Simulation summary

optB86b-vdW on r2SCAN geometries run on cubic NiAl in #221, solute Na atoms, rich limits from the elemental reference phases or the onset of spontaneous vacancy formation, neglecting secondary compound phases (remark: the same calculation in r2SCAN missed its lab check; this route is in doubt) finished: equilibrium activation energy for diffusion by the Ni vacancy mechanism, relative to its most stable site (Ni-rich limit) = 5.26 eV, equilibrium Ea for Al-vacancy-assisted diffusion from the ground-state site, Ni-rich = 2.55 eV, equilibrium Ea for Ni-vacancy-assisted diffusion from the ground-state site, Al-rich = 2.46 eV, equilibrium activation energy for diffusion by the Al vacancy mechanism, relative to its most stable site (Al-rich limit) = 4.00 eV